aluminium nitride, nitrogen interstitial adjacent to yttrium at the aluminum position, charge -3, atom: N with 5 Al at 2.00 to 2.02 Å, 1 Y at 2.13 Å and 3 N at 2.28 to 2.39 Å, part of the defect by DFT (r2SCAN) => N Bader charge q (ground state) -2.30 e, N Bader charge variation ΔQ with respect to the perfect lattice 0.10 e
bare β-Si3N4(10-10), surface N atom (bonded to 2 Si, and to Si of the adsorbate; level with the adsorbate-free surface's top heavy atom) beside reacted SiH4 (split into SiH3 (on N) and H (on Si)), coverage 0.76 per nm² by r2SCAN on r2SCAN+rVV10 geometries (remark: other products may be lower) => ground-state QTAIM charge of N -2.30 e, Bader charge on N in the core-hole state, including the charge of the hole -1.73 e